First-principles data

DFT-PBE gives PZO (space group P4mm, no. 99) a hole mass (harmonic mean over directions) of 0.578 m_e.
TPSS gives brownmillerite Sr2In2O5 (space group Ima2) (+1.6% uniaxial strain along [100]) (remark: doubtful) a hole mass (harmonic mean over directions) of 0.730 m_e.
PBE+SOC gives CdMgSe2 (space group P3m1, no. 156) a hole mass (harmonic mean over directions) of 0.350 m_e.
GFN1-xTB (tight binding) predicts that GeN8Si5 (space group Cc, no. 9) (+4.5% shear strain between [001] and [010]) has a hole mass (harmonic mean over directions) of 2.441 m_e, an energy relative to the unstrained cell of 6.005 meV/atom and a shear stress of 3.671 GPa.
DFT (LDA) gives AsIn6P5 (space group P-4m2, no. 115) a hole mass (harmonic mean over directions) of 0.085 m_e.
DFT (LDA) predicts that Sn5S8Se2 (space group P-3m1) (P-3m1 order with 20% unlike pairs) has a hole mass (harmonic mean over directions) of 0.546 m_e and an energy relative to the P3m1 order of 0.074 meV/atom.
rev-vdW-DF2 predicts that Ge2SSe3Sn2 (space group Pm, no. 6) (+5.4% shear strain between [010] and [001]) has a hole mass (harmonic mean over directions) of 0.369 m_e, an energy relative to the unstrained cell of 2.765 meV/atom and a shear stress of 0.666 GPa.
rev-vdW-DF2 predicts that O2PbZn (space group P4mm, no. 99) (remark: doubtful) has a hole mass (harmonic mean over directions) of 0.870 m_e.
DFT-PBEsol gives AlKO4Sn (space group P31c, no. 159) (remark: doubtful) a hole mass (harmonic mean over directions) of 2.894 m_e.
GLLB-SC gives GeLi4O6Si (space group Cm, no. 8) (-2.4% uniaxial strain along [001]) (remark: doubtful: the differences between the cells may be largely numerical noise or rounding) a hole mass (harmonic mean over directions) of 2.723 m_e.
DFT-PBEsol predicts that Hf2Mg3O7 (space group Cmc2_1, no. 36) (+4.5% biaxial strain in the (001) plane) (remark: doubtful) has a hole mass (harmonic mean over directions) of 1.189 m_e.
DFT (r2SCAN) gives CaMg2PBi (space group P3m1) a hole mass (harmonic mean over directions) of 0.246 m_e.
DFT-PBE gives Al2HfO6Sr (space group P4/mmm, no. 123) (at 6 GPa) a hole mass (harmonic mean over directions) of 0.830 m_e.
DFT-PBEsol gives Y2Mn2O7 (space group Fd-3m) (-0.75% uniaxial strain along [001]) (remark: doubtful) a hole mass (harmonic mean over directions) of 1.948 m_e.
DFT-PBE gives CdTe3Zn2 (space group C222_1, no. 20) (+2.25% biaxial strain in the (100) plane, other dimensions held) a hole mass (harmonic mean over directions) of 0.147 m_e, an energy relative to the unstrained cell of 7.738 meV/atom and a mean in-plane stress, positive in tension of 1.792 GPa.
WC predicts that K2Li2Se3Te (space group P3m1, no. 156) (at 0.5 GPa) has a hole mass (harmonic mean over directions) of 1.016 m_e.
DFT-PBE gives Mg2CdZnTe4 (space group Cm) a hole mass (harmonic mean over directions) of 0.317 m_e and an energy relative to the Pm order with 46% unlike pairs of -0.646 meV/atom.
DFT (LDA) predicts that SSeZn2 (space group P3m1, no. 156) (+1.5% biaxial strain in the (0001) plane) has a hole mass (harmonic mean over directions) of 0.312 m_e, an energy relative to the unstrained cell of 3.953 meV/atom and a mean in-plane stress, positive in tension of 2.220 GPa.
GFN1-xTB (tight binding) gives a 2D sheet of MoS4W a hole mass (harmonic mean over directions) of 1.171 m_e.
DFT (r2SCAN) gives cubic perovskite cesium cadmium fluoride (+3.6% uniaxial strain along [001]) (remark: doubtful) a hole mass (harmonic mean over directions) of 1.046 m_e.
DFT-PBEsol gives H2NNa (space group I-4, no. 82) (remark: doubtful) a hole mass (harmonic mean over directions) of 4.320 m_e.
PBEsol+D3 gives sodium lutetium sulfide (space group R-3m, no. 166) (+3.6% shear strain between [1-100] and [11-20]) a hole mass (harmonic mean over directions) of 0.497 m_e, an energy relative to the unstrained cell of 3.794 meV/atom and a shear stress of 1.733 GPa.
PBE+D3(BJ) predicts that a 2D sheet of Bi3SbTe6 has a hole mass (harmonic mean over directions) of 0.534 m_e.
optB88-vdW predicts that Bi2GeSb2Te7 (space group P3m1, no. 156) (-2.4% biaxial strain in the (0001) plane, other dimensions held) has a hole mass (harmonic mean over directions) of 0.065 m_e, an energy relative to the unstrained cell of 11.45 meV/atom and a mean in-plane stress, positive in tension of -2.341 GPa.